First-principles data

zinc-blende InP in F-43m, F on P's site
functional: hybrid DFT (HSE06)
remark: a lower state may be missing
highest stable charge state: 2 e

(-111)-oriented β-ZrF4 surface, reaction Zr(acac)* + 3 F* → Zr vacancy + ZrF3(acac)(g) at a top Zr atom (originally bonded to 6 F), A = 1.80 nm² per surface cell
functional: RPBE//r2SCAN+rVV10
remark: not checked against measurements
desorption energy of the etching product: 0.36 eV

single Mo atom adsorbed on Au(111)
functional: r2SCAN+rVV10
remark: this method missed its lab check on barriers
hopping diffusion barrier E_hop along the lowest-barrier direction: 0.059 eV
Ea for exchange with a surface atom: 0.681 eV

5-layer stack of MoS2 in AbA BcB CaC AbA BaB stacking, anion positions in capital letters, lowest atomic plane first
functional: rev-vdW-DF2
remark: not checked against measurements
a (fixed at the monolayer value): 3.163 Å
interlayer binding energy per unit area per interface: 22.69 meV/Å^2
electrostatic potential of the top vacuum region relative to the bottom one: -189.3 mV
vertical electric polarisation P_2D (upwards taken as positive): -1.676 pC/m

α-NiAs2, r²SCAN geometry, a < b < c setting
functional: r2SCAN + Boltzmann transport with a constant mean free path
remark: not checked against measurements
transverse orbital magnetoresistance ratio averaged over three axes for field times mean free path of 100 T nm: 3.6 %
transverse orbital magnetoresistance ratio averaged over three axes for field times mean free path of 1000 T nm: 110 %
orbital LMR at B × MFP = 100 T nm (mean of three axes): 1.1 %
orbital LMR at B × MFP = 1000 T nm (mean of three axes): 14 %

β-Si3N4(0001) (NH2: 6.0/nm², NH: 6.0/nm²), reaction N-H* + SiH2(NEt2)2 → N-SiH(NEt2)2* + H2 (first ligand exchange), lateral cell size 1.50 nm²
functional: transition-state theory on rev-vdW-DF2//r2SCAN+rVV10
remark: r2SCAN+rVV10 missed its lab check on barriers
log10 surface reaction rate constant (s⁻¹, from the adsorbed state, 100 °C): -5.2
log10 surface reaction rate constant (s⁻¹, from the adsorbed state, 200 °C): -1.6
log10 surface reaction rate constant (s⁻¹, from the adsorbed state, 300 °C): 0.8
log10 surface reaction rate constant (s⁻¹, from the adsorbed state, 400 °C): 2.4

the aqueous conversion of [Cu(C3H2O4)(H2O)3] (square pyramidal, doublet, ligand bound by 2 carboxyl O) to [Cu(C3H2O4)(H2O)2] (square planar, doublet, ligand bound by 2 carboxyl O), balanced by liquid water; ligand, in any protonation state: malonate
functional: ωB97M-V/SMD//B3LYP-D4 with no outer waters
remark: not checked against measurements
standard Gibbs energy change (ΔG°, 25 °C): 6.0 kJ mol⁻¹

clean W(110), reaction Hf(OtBu)4 → C16H35HfO4* + H* (by C-H scission; Hf(OtBu)4 = tetrakis(tert-butoxo)hafnium) at a full inhibitor layer of 3-hexyne (bound by hexyne → C6H9* + ½ H2; 3.4 per nm²), less one molecule per cell,, supercell area 1.48 nm², p_gas = 10 Pa
functional: transition-state theory on optB88-vdW//r2SCAN+rVV10
remark: not checked against measurements; an unconfirmed saddle; its electronic state is in doubt; with estimated vibrations
Arrhenius activation energy Ea with the adsorbed state as initial state, T = 250 °C: 1.06 eV
log10 k_fwd (k_fwd in s⁻¹, adsorbed reactant) at 250 °C: -0.4

reaction AlH(hfac)* → Al(hfac)* + H* on Ir(111), hfac: hexafluoroacetylacetonate
functional: RPBE//rev-vdW-DF2
remark: this method puts whole depositions too far uphill; a bond is so stretched that an adsorbate may be little more than its pieces
energy of reaction with all species adsorbed separately: 0.10 eV

a-InGaZnO (In:Ga:Zn = 2:1:1), In atom (bonded to 5 O; 3.22 Å from the defect) at interstitial H (charge -1; as H on metal; nearest metals Zn at 1.6 Å, In at 1.8 Å, In at 3.2 Å, In at 3.4 Å and Ga at 3.5 Å)
functional: HSE06 on r2SCAN geometries
remark: such values missed their lab check, which had only other elements; a learned potential made the glass; usually not the lowest form at this charge; includes a lasting rearrangement of the glass
¹¹⁵In C_Q: -230 MHz

monolayer h-BN, reaction HfCl4 → HfCl3* + Cl* (dissociative adsorption), lateral cell size 1.35 nm²
functional: transition-state theory on r2SCAN+rVV10
remark: this method missed its lab check on barriers; the saddle may be that of another motion
log10 reaction rate (s⁻¹ per free site, from the gas, 1 Torr, 100 °C): -31.7
log10 reaction rate (s⁻¹ per free site, from the gas, 1 Torr, 200 °C): -25.0
log10 reaction rate (s⁻¹ per free site, from the gas, 1 Torr, 300 °C): -20.6
log10 reaction rate (s⁻¹ per free site, from the gas, 1 Torr, 400 °C): -17.5
log10 surface reaction rate constant (s⁻¹, from the adsorbed state, 100 °C): -25.0
log10 surface reaction rate constant (s⁻¹, from the adsorbed state, 200 °C): -17.3

w-AlN, substitutional technetium on the aluminum site (Tc_Al), most stable geometry for each charge state
functional: DFT (r2SCAN)
remark: not checked against measurements
(+/2+) level relative to the valence band maximum: 1.50 eV
pressure coefficient of the energy separation from the VBM up to the (+2/+1) level: -5 meV/GPa
rate of change with pressure of EC − ET for the (+2/+1) level: 47 meV/GPa

Y3Cu4Sn4 in No. 71, r²SCAN geometry, a < b < c setting
functional: hybrid DFT (HSE06)
ballistic conductance per unit area across the (111) plane: 0.258 ×10¹⁵ S/m²

gas-phase reaction GeCl4 + H2O → GeCl3(OH) + HCl
functional: CCSD(T)//PBE0-D3(BJ)
remark: not checked against measurements; the barrier from the reactants' complex may be much higher
one-step barrier height in enthalpy at 298 K with respect to the free reactants: 100.8 kJ mol⁻¹

otherwise H-saturated Si(001)(2×1) containing rebonded SB steps, reaction B(CH3)3(g) → B(CH3)2* + CH3* (dissociative adsorption) at two neighbouring rebonded atoms at a step's foot (bare Si and bare Si), lateral cell area of 4.73 nm²
functional: HSE06-D3(BJ)//r2SCAN+rVV10
remark: not checked against measurements
energy of adsorption before reaction, with negative values for bound states: -0.69 eV
overall reaction energy, from the separated reactants to the product: -2.42 eV

gaseous [InBr3]2, name: indium tribromide dimer
functional: ωB97X-D3(BJ)
distance between the In atoms: 3.605 Å
minimum In-Br distance: 2.421 Å

clean Mo(110), inhibitor layer of phenylphosphonic acid (bound by PhPO3H2 → PC6H6O3* + ½ H2), slab cell with a surface area of 1.54 nm²
functional: r2SCAN+rVV10
remark: this method missed its lab check on layers' densities and losses
mean reaction energy of the molecules added between 0 and 0.7 per nm²: -5.24 eV
mean reaction energy of the molecules added between 0.7 and 1.3 per nm²: -5.35 eV
mean reaction energy of the molecules added between 1.3 and 2 per nm²: -5.62 eV
mean reaction energy of the molecules added between 2 and 2.6 per nm²: -1.59 eV

clean Ru(0001), methoxo(methyl)bis(methylcyclopentadienyl)hafnium adsorbed on a full inhibitor layer of butanethiol (bound by BuSH → C4H9S* + ½ H2; 5.7 per nm²), slab cell with a surface area of 1.57 nm²
functional: transition-state theory on optB88-vdW//r2SCAN+rVV10
remark: not checked against measurements; with estimated vibrations
log10 of the first-order rate constant for molecular desorption in s⁻¹ at 150 °C: 10.2
log10 of the first-order rate constant for molecular desorption in s⁻¹ at 250 °C: 11.9
log10 of the first-order rate constant for molecular desorption in s⁻¹ at 350 °C: 13.0

hydroxylated rutile SnO2(110), with 4.7 terminal OH and 4.7 bridging OH per nm², after replacing 2.3 OH per nm² by Cl, reaction OH(surface) + HCl(g) → Cl(surface) + H2O(g), A = 1.29 nm² per surface cell
functional: RPBE//r2SCAN+rVV10
remark: not checked against measurements; sensitive to the slab's thickness
mean energy of reaction for building up this coverage from zero: -0.26 eV
interval-averaged reaction energy (coverage from 0.8/nm² to the current coverage): -0.24 eV

gaseous BiS, name: bismuth monosulfide
functional: CCSD(T)//ωB97X-D3(BJ)
remark: not checked against measurements
VIE: 7.60 eV
AIE: 7.69 eV
vertical electron affinity: 1.33 eV
AEA: 1.55 eV
vertical electron detachment energy of the anion: 1.49 eV

tellurium-alloyed rutile TiO2 containing 4 Te in place of Ti per 8 formula units, one SQS realization, zero-stress geometry, s.g. P1
functional: DD-PBE0 on r2SCAN+rVV10 geometries
remark: not checked against measurements; functionals give different forms of the rutile cell
calculated electronic band gap: 3.3 eV

HfO2(001) (monoclinic, hydroxylated, 7.6 bridging OH/nm²), band of the Si-O stretch of O bonded to two Hf and Si (mixed with the skeletal bend at Si bonded to three C and O; one mode per cell) at the reacting site after the step O-H* + SiMe3(NMe2) → O-SiMe3* + HNMe2, A_cell = 1.1 nm²
functional: r2SCAN+rVV10
remark: not checked against measurements; the product may have lower forms
infrared intensity per cell for polarization perpendicular to the surface: 190 km/mol

amorphous oxide of Ga and Zn in the atomic ratio 1:5, Zn atom (bonded to 4 O; 2.68 Å from the defect) at interstitial H (charge +1; as a hydroxyl; nearest metals Zn at 2.3 Å, Zn at 2.4 Å, Zn at 2.5 Å, Zn at 2.7 Å and Zn at 2.7 Å)
functional: HSE06 on r2SCAN geometries
remark: such values missed their lab check; a learned potential made the glass; includes a lasting rearrangement of the glass
⁶⁷Zn quadrupolar coupling constant C_Q: 30.5 MHz

α-quartz SiO2 in No. 154, gallium–carbon defect pair (Ga_Si–C_Si), charge state 0, total spin 1/2, approximate point group C1
functional: PBEsol on HSE06 geometries
summed spin population Σρ(C): 0.00 electrons
summed spin population Σρ(Ga): 0.00 electrons
summed spin population Σρ(O): 1.00 electrons
summed spin population Σρ(Si): -0.01 electrons